ZnPbO2 (space group P21/m)
functional: SCAN
computed electronic band gap: 2.15 eV

(11-20)-oriented Zn2STe surface (space group P3m1), 4.0 Å film
functional: revPBE
computed electronic band gap: 3.22 eV
measured: bulk ZnS0.5Te0.5 (alloy): band gap 2.36 eV

Sb2Se3 (space group Pnma), two-dimensional crystal, 2 layers
functional: HSE06@PBE
computed electronic band gap: 1.19 eV
measured: bulk Sb2Se3 (orthorhombic, Pnma): band gap 1.2 eV (0 K, approximate)

SnCSi10 (space group Pm)
functional: r²SCAN
computed electronic band gap: 0.00 eV